Simulation summary

According to hybrid DFT (HSE06), a regular Si-Si bond with an added F atom near the SiO2/Si0.5Ge0.5(001) interface, Si0.5Ge0.5 strained to Si (1.6 Å from interface 1 on the Si0.5Ge0.5 side) (remark: one site in one model; its depth differs with its charge; this method missed its lab check) has a (+1/-1) charge transition level above the VBM of Si0.5Ge0.5 of 0.37 eV.